Simulation summary

Calculations on Fe$_{B}$ in h-BN in P6$_3$/mmc, No. 194 with r2SCAN+rVV10 yield an unpaired-electron count n$_{unp}$ at a net charge of 0 of 5, an unpaired-electron count n$_{unp}$ at a net charge of -1 of 4, an unpaired-electron count n$_{unp}$ at a net charge of -2 of 3, a local magnetic moment on the Fe atom in charge state 0, within its PAW sphere of 3.78 μB, a local magnetic moment on the Fe atom in charge state -1, within its PAW sphere of 3.27 μB and a local magnetic moment on the Fe atom in charge state -2, within its PAW sphere of 2.76 μB.

With r2SCAN, we obtain for Zr$_{C}$ in zinc-blende SiC (remark: the spin is unsure) an unpaired-electron count n$_{unp}$ at a net charge of +4 of 0.0, an unpaired-electron count n$_{unp}$ at a net charge of +3 of 1, an unpaired-electron count n$_{unp}$ at a net charge of +2 of 0.0, an unpaired-electron count n$_{unp}$ at a net charge of +1 of 1, an unpaired-electron count n$_{unp}$ at a net charge of 0 of 0.0 and a local magnetic moment on the Zr atom in charge state +3, within its PAW sphere of 0.32 μB.

Calculations on H on O's site in HfZrO4 in P21 (an ordered alloy, on the 2a site with 2 Zr + 1 Hf + 1 O neighbours at a mean 2.21 Å) with r2SCAN yield an unpaired-electron count n$_{unp}$ at a net charge of +1 of 0.0, an unpaired-electron count n$_{unp}$ at a net charge of 0 of 1, an unpaired-electron count n$_{unp}$ at a net charge of -1 of 0.0 and a local magnetic moment on the H atom in charge state 0, within its PAW sphere of 0.00 μB.

With r2SCAN, we obtain for Li$_{Hf}$ in monoclinic HfO$_2$ in P2$_1$/c, No. 14 an unpaired-electron count n$_{unp}$ at a net charge of -1 of 0.0, an unpaired-electron count n$_{unp}$ at a net charge of -2 of 1 and an unpaired-electron count n$_{unp}$ at a net charge of -3 of 0.0.

With r2SCAN, we obtain for La$_{Ga}$ in monoclinic ordered Ga$_{0.125}$Al$_{0.875}$N in Cm, No. 8 (an ordered alloy) an unpaired-electron count n$_{unp}$ at a net charge of +1 of 1 and an unpaired-electron count n$_{unp}$ at a net charge of 0 of 0.0.

With r2SCAN, we obtain for Ru$_{i}$ in monoclinic YAl$_3$N$_4$ in Cm, No. 8 (an ordered alloy) (remark: a lower state may be missing; the spin is unsure) an unpaired-electron count n$_{unp}$ at a net charge of 0 of 2, an unpaired-electron count n$_{unp}$ at a net charge of -1 of 1, an unpaired-electron count n$_{unp}$ at a net charge of -2 of 0.0, a local magnetic moment on the Ru atom in charge state 0, within its PAW sphere of 1.51 μB and a local magnetic moment on the Ru atom in charge state -1, within its PAW sphere of 0.85 μB.

Calculations on Na$_{Al}$ in zinc-blende AlP with r2SCAN (remark: the spin is unsure) yield an unpaired-electron count n$_{unp}$ at a net charge of +1 of 1, an unpaired-electron count n$_{unp}$ at a net charge of 0 of 2, an unpaired-electron count n$_{unp}$ at a net charge of -1 of 1 and an unpaired-electron count n$_{unp}$ at a net charge of -2 of 0.0.

With r2SCAN, we obtain for Mn$_{i}$ in corundum (Al$_2$O$_3$) (remark: a lower state may be missing) an unpaired-electron count n$_{unp}$ at a net charge of +4 of 3, an unpaired-electron count n$_{unp}$ at a net charge of +3 of 2, an unpaired-electron count n$_{unp}$ at a net charge of +2 of 1, an unpaired-electron count n$_{unp}$ at a net charge of +1 of 0.0, an unpaired-electron count n$_{unp}$ at a net charge of 0 of 1 and a local magnetic moment on the Mn atom in charge state +4, within its PAW sphere of 2.69 μB.

Calculations on N$_{i}$ in α-TeO$_2$ in P4$_1$2$_1$2, No. 92 with r2SCAN (remark: the spin is unsure; a lower state may be missing) yield an unpaired-electron count n$_{unp}$ at a net charge of +3 of 0.0, an unpaired-electron count n$_{unp}$ at a net charge of 0 of 1, an unpaired-electron count n$_{unp}$ at a net charge of -1 of 0.0 and an unpaired-electron count n$_{unp}$ at a net charge of -3 of 0.0.

With r2SCAN, we obtain for Ni$_{Ge}$ in diamond-cubic Ge in Fd-3m, No. 227 an unpaired-electron count n$_{unp}$ at a net charge of 0 of 0.0, an unpaired-electron count n$_{unp}$ at a net charge of -1 of 1, an unpaired-electron count n$_{unp}$ at a net charge of -2 of 0.0 and a local magnetic moment on the Ni atom in charge state -1, within its PAW sphere of 0.45 μB.

Calculations on Ag$_{i}$ in polar orthorhombic ZrO$_2$ with r2SCAN (remark: the spin is unsure; a lower state may be missing) yield an unpaired-electron count n$_{unp}$ at a net charge of +3 of 0.0, an unpaired-electron count n$_{unp}$ at a net charge of +2 of 1, an unpaired-electron count n$_{unp}$ at a net charge of +1 of 0.0, an unpaired-electron count n$_{unp}$ at a net charge of -1 of 0.0 and a local magnetic moment on the Ag atom in charge state +2, within its PAW sphere of 0.35 μB.

With r2SCAN, we obtain for Zr on Be's site in wurtzite BeO in P63mc (remark: the spin is unsure) an unpaired-electron count n$_{unp}$ at a net charge of +2 of 0.0, an unpaired-electron count n$_{unp}$ at a net charge of +1 of 1, an unpaired-electron count n$_{unp}$ at a net charge of 0 of 2, an unpaired-electron count n$_{unp}$ at a net charge of -1 of 1, an unpaired-electron count n$_{unp}$ at a net charge of -2 of 0.0 and an unpaired-electron count n$_{unp}$ at a net charge of -4 of 0.0.

With r2SCAN+rVV10, we obtain for Ru$_{i}$ in orthorhombic GeSe (remark: the spin is unsure; a lower state may be missing) an unpaired-electron count n$_{unp}$ at a net charge of +2 of 0.0, an unpaired-electron count n$_{unp}$ at a net charge of 0 of 0.0, an unpaired-electron count n$_{unp}$ at a net charge of -1 of 1, an unpaired-electron count n$_{unp}$ at a net charge of -2 of 0.0 and a local magnetic moment on the Ru atom in charge state -1, within its PAW sphere of 0.30 μB.

With r2SCAN+rVV10, we obtain for Fe on Ge's site in cristobalite-like GeSe2 in I-42d an unpaired-electron count n$_{unp}$ at a net charge of +1 of 3, an unpaired-electron count n$_{unp}$ at a net charge of 0 of 4, an unpaired-electron count n$_{unp}$ at a net charge of -1 of 5, an unpaired-electron count n$_{unp}$ at a net charge of -2 of 4, a local magnetic moment on the Fe atom in charge state +1, within its PAW sphere of 3.07 μB and a local magnetic moment on the Fe atom in charge state 0, within its PAW sphere of 3.28 μB.

Calculations on Sb$_{Al}$ in cubic ordered In$_{0.75}$Al$_{0.25}$As in P-43m, No. 215 (an ordered alloy) with r2SCAN+rVV10 yield an unpaired-electron count n$_{unp}$ at a net charge of +2 of 0.0, an unpaired-electron count n$_{unp}$ at a net charge of +1 of 1, an unpaired-electron count n$_{unp}$ at a net charge of 0 of 0.0 and a local magnetic moment on the Sb atom in charge state +1, within its PAW sphere of 0.08 μB.

Calculations on Ru$_{C}$ in cubic diamond (C) with r2SCAN (remark: the spin is unsure) yield an unpaired-electron count n$_{unp}$ at a net charge of +1 of 1, an unpaired-electron count n$_{unp}$ at a net charge of 0 of 0.0, an unpaired-electron count n$_{unp}$ at a net charge of -1 of 1, a local magnetic moment on the Ru atom in charge state +1, within its PAW sphere of 0.79 μB and a local magnetic moment on the Ru atom in charge state -1, within its PAW sphere of 0.38 μB.

Calculations on Mg$_{B}$ in zinc-blende BP with r2SCAN yield an unpaired-electron count n$_{unp}$ at a net charge of 0 of 1, an unpaired-electron count n$_{unp}$ at a net charge of -1 of 0.0 and a local magnetic moment on the Mg atom in charge state 0, within its PAW sphere of 0.03 μB.

With r2SCAN+rVV10, we obtain for a vanadium atom occupying a Sb lattice site in tellurantimony (Sb$_2$Te$_3$) an unpaired-electron count n$_{unp}$ at a net charge of -1 of 3 and a local magnetic moment on the V atom in charge state -1, within its PAW sphere of 2.52 μB.

Calculations on C$_{i}$ in rhombohedral YOF with r2SCAN (remark: the spin is unsure; a lower state may be missing) yield an unpaired-electron count n$_{unp}$ at a net charge of +4 of 0.0, an unpaired-electron count n$_{unp}$ at a net charge of +2 of 0.0, an unpaired-electron count n$_{unp}$ at a net charge of +1 of 1, an unpaired-electron count n$_{unp}$ at a net charge of 0 of 0.0 and a local magnetic moment on the C atom in charge state +1, within its PAW sphere of 0.35 μB.

Calculations on Mo on Ti's site in Pb2ZrTiO6 in R3m with r2SCAN (remark: the spin is unsure) yield an unpaired-electron count n$_{unp}$ at a net charge of +2 of 0.0, an unpaired-electron count n$_{unp}$ at a net charge of +1 of 1, an unpaired-electron count n$_{unp}$ at a net charge of 0 of 2, an unpaired-electron count n$_{unp}$ at a net charge of -1 of 3, a local magnetic moment on the Mo atom in charge state +1, within its PAW sphere of 0.80 μB and a local magnetic moment on the Mo atom in charge state 0, within its PAW sphere of 1.57 μB.

With r2SCAN, we obtain for Ge$_{Ti}$ in anatase TiO$_2$ an unpaired-electron count n$_{unp}$ at a net charge of +2 of 0.0, an unpaired-electron count n$_{unp}$ at a net charge of +1 of 1 and an unpaired-electron count n$_{unp}$ at a net charge of 0 of 0.0.

With r2SCAN, we obtain for Pb$_{Zn}$ in B4 ZnO an unpaired-electron count n$_{unp}$ at a net charge of +2 of 0.0, an unpaired-electron count n$_{unp}$ at a net charge of +1 of 1, an unpaired-electron count n$_{unp}$ at a net charge of 0 of 0.0 and a local magnetic moment on the Pb atom in charge state +1, within its PAW sphere of 0.14 μB.

With r2SCAN, we obtain for Cr$_{Si}$ in beta-Si$_3$N$_4$ an unpaired-electron count n$_{unp}$ at a net charge of +1 of 1, an unpaired-electron count n$_{unp}$ at a net charge of 0 of 2, an unpaired-electron count n$_{unp}$ at a net charge of -1 of 3, an unpaired-electron count n$_{unp}$ at a net charge of -2 of 4, a local magnetic moment on the Cr atom in charge state +1, within its PAW sphere of 1.06 μB and a local magnetic moment on the Cr atom in charge state 0, within its PAW sphere of 1.77 μB.

Calculations on La$_{Y}$ in YAG (Y$_3$Al$_5$O$_{12}$) in Ia-3d, No. 230 with r2SCAN yield an unpaired-electron count n$_{unp}$ at a net charge of 0 of 0.0, an unpaired-electron count n$_{unp}$ at a net charge of -1 of 1 and a local magnetic moment on the La atom in charge state -1, within its PAW sphere of 0.12 μB.

With r2SCAN, we obtain for Ba on Si's site in Si2ON2 in Cmc21 (remark: the spin is unsure) an unpaired-electron count n$_{unp}$ at a net charge of 0 of 2, an unpaired-electron count n$_{unp}$ at a net charge of -1 of 1, an unpaired-electron count n$_{unp}$ at a net charge of -2 of 0.0, a local magnetic moment on the Ba atom in charge state 0, within its PAW sphere of 0.00 μB and a local magnetic moment on the Ba atom in charge state -1, within its PAW sphere of 0.00 μB.

With r2SCAN, we obtain for C on O's site in cubic Y2O3 in Ia-3 (remark: the spin is unsure) an unpaired-electron count n$_{unp}$ at a net charge of +4 of 0.0, an unpaired-electron count n$_{unp}$ at a net charge of +3 of 1, an unpaired-electron count n$_{unp}$ at a net charge of +2 of 2, an unpaired-electron count n$_{unp}$ at a net charge of 0 of 2, an unpaired-electron count n$_{unp}$ at a net charge of -1 of 1 and an unpaired-electron count n$_{unp}$ at a net charge of -2 of 0.0.

Calculations on I$_{Ge}$ in zinc-blende Ge$_{0.5}$Si$_{0.5}$ in F-43m, No. 216 with r2SCAN (remark: the spin is unsure) yield an unpaired-electron count n$_{unp}$ at a net charge of +2 of 1, an unpaired-electron count n$_{unp}$ at a net charge of 0 of 1, a local magnetic moment on the I atom in charge state +2, within its PAW sphere of 0.05 μB and a local magnetic moment on the I atom in charge state 0, within its PAW sphere of 0.08 μB.

Calculations on As$_{O}$ in rock-salt MgO with r2SCAN (remark: the spin is unsure) yield an unpaired-electron count n$_{unp}$ at a net charge of +5 of 0.0, an unpaired-electron count n$_{unp}$ at a net charge of +4 of 1, an unpaired-electron count n$_{unp}$ at a net charge of +3 of 0.0, an unpaired-electron count n$_{unp}$ at a net charge of +2 of 3, an unpaired-electron count n$_{unp}$ at a net charge of +1 of 2 and an unpaired-electron count n$_{unp}$ at a net charge of 0 of 1.

Calculations on interstitial Ti in rutile SnO2 in P42/mnm with r2SCAN (remark: the spin is unsure; a lower state may be missing) yield an unpaired-electron count n$_{unp}$ at a net charge of +4 of 0.0, an unpaired-electron count n$_{unp}$ at a net charge of +3 of 1 and a local magnetic moment on the Ti atom in charge state +3, within its PAW sphere of 0.71 μB.

With r2SCAN, we obtain for Re$_{Al}$ in wurtzite AlN (remark: the spin is unsure) an unpaired-electron count n$_{unp}$ at a net charge of -2 of 0.0, a local magnetic moment on the Re atom in charge state +3, within its PAW sphere of 0.74 μB, a local magnetic moment on the Re atom in charge state +2, within its PAW sphere of 1.52 μB, a local magnetic moment on the Re atom in charge state +1, within its PAW sphere of 0.80 μB and a local magnetic moment on the Re atom in charge state -1, within its PAW sphere of 3.40 μB.

With r2SCAN, we obtain for interstitial Ti in B4C in Cm (remark: the spin is unsure; a lower state may be missing) an unpaired-electron count n$_{unp}$ at a net charge of +4 of 0.0, an unpaired-electron count n$_{unp}$ at a net charge of +3 of 1, an unpaired-electron count n$_{unp}$ at a net charge of +2 of 0.0, an unpaired-electron count n$_{unp}$ at a net charge of +1 of 1, an unpaired-electron count n$_{unp}$ at a net charge of -1 of 1 and an unpaired-electron count n$_{unp}$ at a net charge of -2 of 0.0.

With r2SCAN, we obtain for F$_{O}$ in ceria (CeO$_2$) an unpaired-electron count n$_{unp}$ at a net charge of +1 of 0.0 and an unpaired-electron count n$_{unp}$ at a net charge of 0 of 1.